Calculated properties

We ran HSE06 on Au at the Si position in 4H-silicon carbide (P63mc, no. 186) (4H polytype, charge +1, spin 1, on the hexagonal site of Si, about Cs symmetry, nucleus: C with 4 Si at 1.88 to 1.89 Å, 6.38 Å from the atom with the most spin, mean of 3 alike) (remark: the ground state is unsure) and found that its principal ¹³C hyperfine coupling constant of smallest magnitude is 4.82 MHz, its intermediate-magnitude principal value of the ¹³C hyperfine tensor is 4.92 MHz, its A(¹³C) principal value (largest in magnitude) is 10.8 MHz and its core-polarization contribution to the ¹³C isotropic hyperfine coupling constant is -1.99 MHz.